Task: estimate the DFT (r2SCAN) result for B at the C position (next to 1 Si and 3 Ti) in Ti2SiMoC4 (P3m1, trigonal) (substitution level 1/16).
Answer: substitutional energy 2.17 eV

Task: estimate the DFT-PBEsol result for CeY3S6 (P21/m, monoclinic).
Answer: net magnetization 0.09 μB per atom

Q: What does DFT-PBEsol give for the (10-10) surface of CaTaN2 (R-3m) (4.5 Å film)?
A: The mean density of states in a window of roughly ±0.2 eV centred on E_F is 0.381 states/eV per atom.

Task: estimate the BEEF-vdW result for a neutral O vacancy defect in lanthanum scandate (LaScO3) (P-6m2, hexagonal) (45-atom supercell, referenced to the pure elements) (remark: doubtful: it includes the strain energy of another functional's geometry).
Answer: defect formation energy 5.60 eV

Task: estimate the DFT-PBEsol result for PtAl4Ge (P4/mmm, tetragonal) (remark: without LO-TO splitting).
Answer: highest phonon wavenumber at q = 0 (without LO–TO splitting) 360 1/cm

Task: estimate the HSE06+D3(BJ) result for a neutral Li interstitial defect in LaHCl2 (P63/mmc, hexagonal) (32-atom supercell, referenced to the pure elements) (remark: doubtful: it includes the strain energy of another functional's geometry).
Answer: defect formation energy 0.77 eV

Q: What does DFT-PBEsol give for Ge substituting for Sn in BaAu2Sn (P63/mmc) (1 in 8)?
A: The mean density of states in a window of roughly ±0.4 eV centred on E_F is 0.495 states/eV per atom.

Task: estimate the DFT-PBEsol result for Cd at the Ag position in Ba4AgIn (P4/mmm, tetragonal) (substitution level 1/4).
Answer: mean density of states in a window of roughly ±0.4 eV centred on E_F 1.007 states/eV per atom

Task: estimate the DFT (LDA) result for LaScPtNiZn4 (Amm2, orthorhombic) (remark: doubtful: it includes the strain energy of another functional's geometry).
Answer: formation energy referenced to the Amm2 phases of La2PtNiZn4 and Sc2PtNiZn4 46.52 meV per atom

Q: What does DFT (r2SCAN) give for a neutral Pd vacancy defect (next to 6 Pd and 6 Pt) in Pt4Pd3 (Immm, orthorhombic) (35-atom host supercell, Pd-rich regime)?
A: The defect formation energy is 1.15 eV.

Q: What does r2SCAN+SOC give for BeZnTe2 (Cm)?
A: The average electron effective mass is 0.41 m₀.

Task: estimate the DFT (r2SCAN) result for a neutral O vacancy defect (site 1 of 6) in ordered HfSn0.5Ge0.5O4 (Pmmm, orthorhombic) (24-atom supercell, referenced to the pure elements).
Answer: defect formation energy 4.54 eV

Task: estimate the DFT (r2SCAN) result for a (010)-oriented HgZn2SSe2 surface (Cm, monoclinic) (slab thickness = 8.0 Å).
Answer: calculated band gap 1.79 eV

Q: What does r2SCAN+rVV10 give for a neutral Ir vacancy defect in Ba2IrMnO6 (Fm-3m, cubic) (40-atom supercell, referenced to the pure elements) (remark: doubtful)?
A: The defect formation energy is 3.41 eV.

Q: What does rev-vdW-DF2 give for a (001)-oriented Sr4Ag surface (I4/m, tetragonal) (slab thickness = 6.0 Å) (remark: doubtful)?
A: The mean density of states in a window of roughly ±0.2 eV centred on E_F is 1.204 states/eV per atom.

Q: What does DFT-PBEsol give for YCuP (P63/mmc, hexagonal)?
A: The mean density of states in a window of roughly ±0.4 eV centred on E_F is 0.489 states/eV per atom.

Task: estimate the HISS result for a (001)-oriented Ca3InN3 surface (Cmcm, orthorhombic) (slab thickness = 5.0 Å).
Answer: electron affinity (EA) 2.56 eV

Task: estimate the DFT (r2SCAN) result for ordered Ba0.5Sr0.5Ta0.5Nb0.5O3 (F-43m, cubic).
Answer: mean density of states in a window of roughly ±0.4 eV centred on E_F 0.262 states/eV per atom

Task: estimate the DFT-PBEsol result for TiNi2Al5 (I4/mmm).
Answer: cell volume per atom 13.6 A^3/atom

Q: What does hybrid DFT (HSE06) give for Cd at the Nb position in fergusonite yttrium niobate (substitution level 1/4)?
A: The substitutional energy is 12.64 eV.

Q: What does SevenNet-0 (machine-learned potential) give for PbGeTeO6 (P312, trigonal)?
A: The formation energy per atom is -1.37 eV atom⁻¹.

Task: estimate the hybrid DFT (HSE06) result for Sc3AgRh2Ge3 (Amm2, orthorhombic) (remark: doubtful: the cell and its end members may not have kept one structure).
Answer: formation energy referenced to the P-62m phases of ScRhGe and ScAgGe 39.12 meV per atom

Q: What does PET-OMat-S (machine-learned potential) give for Zn3Al3As2PS3 (Cm, monoclinic)?
A: The polycrystalline shear wave velocity is 3.239 km s⁻¹ and the Debye temperature from elastic constants is 385.9 K.

Task: estimate the LC-ωPBE result for barium titanium oxide (BaTiO3) (Amm2, orthorhombic).
Answer: calculated max. energy gap near E_F 9.351 eV and calculated occupied-unoccupied gap 9.351 eV
Measurements on BaTiO3 (tetragonal, P4mm) find a band gap of 3.3 eV.

Task: estimate the DFT (LDA) result for a neutral Co vacancy defect in Co3Sn7 (Im-3m, cubic) (40-atom simulation cell).
Answer: mean density of states in a window of roughly ±0.4 eV centred on E_F 0.527 states/eV per atom

Q: What does DFT-PBEsol give for Lu at the Sc position in ScNi9In2 (R-3m, rhombohedral) (substitution level 1/4)?
A: The mean density of states in a window of roughly ±0.4 eV centred on E_F is 1.130 states/eV per atom, the spin polarization near the Fermi level is -20.33 %, the total spin magnetic moment of the cell is 8.89 Bohr magnetons and the maximum site-projected spin moment is 0.297 Bohr magnetons.

Q: What does DFT-PBEsol give for WAu9Sn2 (P1, triclinic) (small pair separation)?
A: The mean density of states in a window of roughly ±0.4 eV centred on E_F is 0.404 states/eV per atom.

Q: What does DFT (LDA) give for a (110)-oriented ordered Sn0.5Si1.5GeC surface (Fmm2, orthorhombic) (slab thickness = 7.4 Å)?
A: The mean density of states in a window of roughly ±0.2 eV centred on E_F is 0.211 states/eV per atom.

Task: estimate the WC result for P at the O position in YCu3O4 (Pm-3n, cubic) (substitution level 1/16) (remark: doubtful: it includes the strain energy of another functional's geometry).
Answer: substitutional energy 4.06 eV

Q: What does MACE-MPA-0 (machine-learned potential) give for P at the N position (6-fold site) in SrHf3N4 (P63/mmc, hexagonal) (substitution level 1/24)?
A: The substitutional energy is 2.24 eV.

Task: estimate the r2SCAN+SOC result for a neutral Y vacancy defect in Y2PtNi3Si4 (P-4m2, tetragonal) (30-atom simulation cell).
Answer: mean density of states in a window of roughly ±0.4 eV centred on E_F 0.464 states/eV per atom

Task: estimate the hybrid DFT (HSE06) result for the (110) surface of Hf2CN (P4/nmm) (9.1 Å film).
Answer: calculated band gap 0.00 eV